KErS₂ (potassium erbium sulfide) [P6₃/mmc, No. 194]
functional: PBEsol
heat of formation: -1.83 eV atom⁻¹

VW₃Se₇Te [P3m1, No. 156]
functional: HSE12s
maximum local spin moment: 1.519 μ_B

Ca₂LaNbO₆ (calcium lanthanum niobium oxide) [P2₁/c, No. 14], +1% uniaxial deformation along [001], cell otherwise fixed
functional: PET-MAD-S 1.6 (machine-learned potential)
E(ε) − E(0): 0.768 meV per atom
uniaxial tensile stress (negative in compression): 1.769 GPa

YMnNiGe₂ (yttrium manganese nickel germanide) [I4̄m2, No. 119]
functional: PBEsol
net magnetic moment μ: 0.61 μ_B/atom

Ru-Co-Ir compound RuCoIr₆ [P4/mmm, No. 123]
functional: LDA
density of states within about 0.2 eV of the Fermi energy: 1.144 states/eV per atom

Hf-Nb-Co-Al compound HfNb₃Co₈Al₄ [Pm3̄m, No. 221]
functional: PBEsol
net magnetic moment μ: 0.43 μ_B/atom

1T-TiS₂
functional: LDA (VWN)
density of states within about 0.2 eV of the Fermi energy: 0.192 states/eV per atom
mean Fermi speed: 2.789 10⁵ m/s

WC-type MoP, +1.2% shear, axes [112̄0] and [0001]
functional: r²SCAN+D3(BJ)-ATM
density of states within about 0.2 eV of the Fermi energy: 0.368 states/eV per atom
mean Fermi speed: 6.454 10⁵ m/s
E(ε) − E(0): 1.170 meV per atom
shear stress τ: 2.182 GPa

LaRu₂GeSi [I4mm, No. 107], biaxially strained by +2.25% in the (001) plane, cell otherwise fixed
functional: HLE17
density of states within about 0.2 eV of the Fermi energy: 0.565 states/eV per atom

Ag2ScAlS2Te2 [C2]
functional: GW (G0W0 from HSE06)
calculated bandgap energy: 2.26 eV

FePt2Ga [I4/mmm]
functional: OFR2
net magnetic moment μ: 0.83 μ_B/atom

MnFeNi4Ga2 [P4/mmm], +2% uniaxial strain along [001]
functional: HISS
remark: doubtful: it relaxed to a cell whose proportions differ from the given one's by over 8%
density of states within about 0.2 eV of the Fermi energy: 0.186 states/eV per atom
near-E_F spin polarization: 25.84 %
maximum local spin moment: 4.197 μ_B
E(ε) − E(0): 1.761 meV per atom
uniaxial tensile stress (negative in compression): 2.640 GPa

pavonite (AgBi₃S₅), biaxially strained by +3% in the (100) plane, cell otherwise fixed
functional: r2SCAN
reciprocal of the direction-averaged inverse hole effective mass: 0.851 m₀
E(ε) − E(0): 13.33 meV per atom
mean in-plane stress (negative in compression): 2.696 GPa

PrVOSe₂ [C2/m, No. 12], -1.5% (001) biaxial strain
functional: PBEsol+DMFT
maximum long-time d-shell magnetic moment in the paramagnetic phase: 2.127 μ_B
largest unscreened (instantaneous) d-shell local moment: 2.515 μ_B

CsKTeF₆ [P312, No. 149]
functional: PBEsol+D3(BJ)
heat of formation: -2.51 eV atom⁻¹

SrIr₂Si₂ (strontium iridium silicide) [I4/mmm, No. 139], under uniaxial strain of -3% in the [100] direction
functional: r2SCAN
density of states within about 0.2 eV of the Fermi energy: 0.255 states/eV per atom
E(ε) − E(0): 12.70 meV per atom
uniaxial tensile stress (negative in compression): -7.335 GPa